Calculated properties

| Compound | Space group | Functional | Remark | Result |
|---|---|---|---|---|
| Ga₅In₂P₄Sb₃ | R3m, rhombohedral | LDA | doubtful: it includes the strain energy of another functional's geometry | heat of formation -0.12 eV per atom |
| C9Si7 | P3m1 | LAK | doubtful: it includes the strain energy of another functional's geometry | heat of formation 0.58 eV per atom |
| TaZn₃ | I4/mmm, tetragonal | MACE-MPA-0 (machine-learned potential) | - | compression modulus 142 GPa |
| Co₅Cu₂ | C2/m, monoclinic | PBEsol+DMFT | - | largest local d moment surviving at long times in the paramagnet 1.020 μB; instantaneous d-shell moment (maximum over sites) 1.655 μB; quasiparticle mass enhancement factor m*/mb 2.612 |